Computed values

crystal	space group	case	method	lowest optical phonon frequency at Γ (imaginary shown as negative) [cm⁻¹]
AgNaSe	P4/nmm, No. 129	(001) plane strained biaxially by -1.5%	MACE-MPA-0 (machine-learned potential)	60.89